cubic AgBC4N4 [P-43m] by r2SCAN => largest electro-optic tensor element r_ij 0.41 pm/V, (n³r)_max 1.57 pm/V, largest n³r divided by the dielectric constant along the field 0.50 pm/V, optical refractive index 1.561
Hg3AsSe4I [P63mc], at 300 K by r2SCAN+rVV10 => Λ_median of heat-carrying phonons 26 nm, median v_g of heat-carrying phonons 1.2 km/s, median phonon lifetime (heat-carrying modes) 18 ps